rhombohedral Ge3Si (R3m), substitutional aluminum impurity at the germanium site (AlGe) (site 1 of 6), 1 in 24 / SevenNet-0 (machine-learned potential) / substitution energy 0.05 eV
tetragonal In5IrZr (P4/mmm), substitutional hafnium impurity at the zirconium site (HfZr), 1 in 4 / r²SCAN / substitution energy 0.72 eV